DFT results

DFT (PBEsol) predicts that tetragonal AuRhZr (I4mm) has a calculated VBM–CBM gap of 0.00 eV.